r²SCAN run on tetragonal CoMn(110) slab (space group P4/mmm, #123) finished: work function = 4.27 eV
r2SCAN+rVV10 run on orthorhombic PdNbGe(112) slab (space group Pnma, #62) finished: work function = 4.76 eV